crystal; space group; system; functional; remark; theoretical lowest direct band-gap energy E_dir [eV]
monoclinic La4N2S3; C2/c; -; N12-SX; -; 2.735
rhombohedral Ti2Ge5C7; R3m; -; r²SCAN; -; 1.729
monoclinic Hg3BiClI2; Pm; keeping the Cd3BiClI2 lattice; r2SCAN+D4+SOC; doubtful: the gap is so narrow that the bands may be crossed or inverted; 0.044
chalcopyrite zinc tin nitride; -; under uniaxial strain of +1% in the [001] direction; r²SCAN; -; 0.378
orthorhombic FrNiH; Cmcm; -; HSE; doubtful; 0.457
monoclinic PNO; Cc; -; evGW0@r2SCAN; -; 8.615
monoclinic MgNbVO2F8; Cm; -; r2SCAN+D3(BJ); -; 3.142
rhombohedral GaBP2; R3m; +3% (0001) biaxial strain; HSE; -; 1.771